First-principles data

Task: estimate the r2SCAN+rVV10 result for Ba₂NaCsI₄ (#14) (remark: the crystal is unstable).
Answer: reaction energy for release of solid iodine 3.01 eV per I atom

Q: What does r2SCAN+D4 give for Nb₃I₈ (#156)?
A: The reaction energy for release of solid iodine is 0.90 eV per I atom.

Q: What does r2SCAN+D4 give for LaTeI (#14) (remark: the crystal is unstable)?
A: The reaction energy for release of solid iodine is 1.76 eV per I atom.

Task: estimate the rev-vdW-DF2 result for vacancy-ordered double perovskite PtCs₂I₆.
Answer: reaction energy for release of solid iodine 0.31 eV per I atom

Task: estimate the r2SCAN+rVV10 result for La6PtI10 (P-1) (remark: the crystal is unstable).
Answer: reaction energy for release of solid iodine 1.86 eV per I atom